First-principles data

Crystal & Symmetry & Theory & Result \\
\hline
Ca$_2$CrN$_3$ & #15 & r2SCAN & net magnetic moment μ 0.00 μ_B/atom \\
ordered TlIn$_{0.5}$Ga$_{0.5}$Te$_2$ & #121 & r2SCAN+rVV10 & enthalpy of formation -0.46 eV per atom \\
BeCdGe2As4 & Pc & r2SCAN & net magnetic moment μ 0.00 μ_B/atom \\
Cu$_7$Ag & #47 & r2SCAN & shear modulus μ 46 GPa; modulus of elasticity 125 GPa \\